First-principles data

At the r2SCAN+rVV10 level, beryllium-doped tetragonal HfO₂ (space group P42/nmc) with Be on 3.12% of its cation sites and compensating vacancies on 1.56% of its O sites (clamped to the polar phase's (111) plane at -2% biaxial strain, in its own lowest orientation, one quasi-random Hf31BeO63 cell) (remark: this method missed its lab check; the tetragonal cell is distorted, and is tetragonal only on average) shows a one third of the trace of the static dielectric tensor at fixed strain of 27.4, a zero-frequency out-of-plane permittivity, strain-clamped, with the fourfold axis roughly 55° from the film normal of 29.3, a smallest principal static relative permittivity, strain-clamped of 18.9, a middle principal static relative permittivity at fixed strain of 31.5 and a highest principal static relative permittivity at constant strain of 32.0.
At the harmonic transition-state theory on RPBE//rev-vdW-DF2 level, the reaction CH3CH(CH3)OH* → CH3CH(CH3)O* + H* on Mo(110) precovered with 5.3 I per nm² (1.12 nm² cell) (remark: any barrier to entering the layer is left out; may be too fast, as any rise to the separated fragments isn't counted) shows a log10 of the reactive uptake coefficient at 300 °C, excluding site blocking by the layer of -12.6.